Calculated properties

Q: What does SevenNet-0 (machine-learned potential) give for trigonal MgZn₅Te₆ (space group No. 156)?
A: The elastic stiffness coefficient c44 is 13.05 GPa, the Poisson's ratio from the Hill-averaged bulk and shear moduli is 0.339, the longitudinal wave speed cL in a polycrystal is 3.483 km s⁻¹, the polycrystalline transverse sound velocity is 1.718 km s⁻¹ and the θD^el is 184.0 K.

Task: estimate the DFT (r2SCAN) result for rhombohedral RbFeF₆ (space group No. 148) (at the lattice parameters of KFeF₆).
Answer: elastic stiffness coefficient c44 6.35 GPa, maximum atom-resolved spin moment 2.495 μ_B, Poisson's ratio from the Hill-averaged bulk and shear moduli 0.328, longitudinal wave speed cL in a polycrystal 3.761 km s⁻¹, polycrystalline transverse sound velocity 1.902 km s⁻¹ and θD^el 267.4 K

Task: estimate the PET-OMat-S (machine-learned potential) result for tetragonal Sc₂Au (space group No. 139).
Answer: elastic stiffness coefficient c44 46.26 GPa, Poisson's ratio from the Hill-averaged bulk and shear moduli 0.340, longitudinal wave speed cL in a polycrystal 3.755 km s⁻¹, polycrystalline transverse sound velocity 1.850 km s⁻¹ and θD^el 222.2 K

Q: What does DFT (r2SCAN) give for trigonal thallous sulfide (Tl₂S) (space group No. 164)?
A: The elastic stiffness coefficient c44 is 9.60 GPa, the Poisson's ratio from the Hill-averaged bulk and shear moduli is 0.297, the longitudinal wave speed cL in a polycrystal is 1.742 km s⁻¹, the polycrystalline transverse sound velocity is 0.936 km s⁻¹ and the θD^el is 98.22 K.

Task: estimate the MACE-MPA-0 (machine-learned potential) result for tetragonal La₃Ta₂N₅O₂ (space group No. 139).
Answer: elastic stiffness coefficient c44 71.03 GPa, Poisson's ratio from the Hill-averaged bulk and shear moduli 0.301, longitudinal wave speed cL in a polycrystal 5.900 km s⁻¹, polycrystalline transverse sound velocity 3.150 km s⁻¹ and θD^el 430.4 K

Task: estimate the PET-MAD-S 1.6 (machine-learned potential) result for rhombohedral ordered Ba₀.₅Ca₀.₅Zn (space group No. 160).
Answer: elastic stiffness coefficient c44 7.67 GPa, Poisson's ratio from the Hill-averaged bulk and shear moduli 0.316, longitudinal wave speed cL in a polycrystal 2.692 km s⁻¹, polycrystalline transverse sound velocity 1.397 km s⁻¹ and θD^el 143.8 K

Q: What does SevenNet-0 (machine-learned potential) give for rhombohedral NaLi₂InF₆ (space group No. 146)?
A: The elastic stiffness coefficient c44 is 15.25 GPa, the Poisson's ratio from the Hill-averaged bulk and shear moduli is 0.299, the longitudinal wave speed cL in a polycrystal is 4.260 km s⁻¹, the polycrystalline transverse sound velocity is 2.279 km s⁻¹ and the θD^el is 327.4 K.

Q: What does PET-OMat-S+D3(BJ) (machine-learned potential) give for trigonal Mg₅ZnSTe₅ (space group No. 156)?
A: The elastic stiffness coefficient c44 is 10.16 GPa, the Poisson's ratio from the Hill-averaged bulk and shear moduli is 0.365, the longitudinal wave speed cL in a polycrystal is 3.809 km s⁻¹, the polycrystalline transverse sound velocity is 1.754 km s⁻¹ and the θD^el is 188.9 K.